Simulation summary

the loss of one H atom from adsorbed H2O to the Ru(0001) surface, leaving OH* and H*, at a fluorine precoverage of 11.8 atoms per nm² (in-plane cell area 1.02 nm²) was studied in rev-vdW-DF2 (remark: the barrier may be too high, as the path starts above the reactants' lowest state), where its oxygen-hydrogen distance in the activated complex (bond being broken) equals 1.41 Å, its imaginary frequency of the transition state (magnitude, rigid slab) equals 1275 1/cm, its net adsorbate charge at the transition state from Bader analysis equals -0.12 e and its zero-point energy correction to the forward activation energy equals -0.22 eV.